crystal; system; method; remark; Ni 2p3/2 CLS relative to the substrate component [eV]
clean NiSi(010) surface (indexed in Pnma with b as the shortest axis); "surface Ni atom (bonded to 5 Si, and to Cl of the adsorbate; level with the adsorbate-free surface's top heavy atom) beside reacted MoCl5 (split into Cl4Mo (on Ni and Si) and Cl (on Si)), coverage 0.89 per nm²"; PBEsol ΔSCF on r2SCAN+rVV10 geometries; "its lab check passed, but had no case like this; the thin slab distorts; the surface is metastable, as it has a lower form; other products may be lower"; -1.13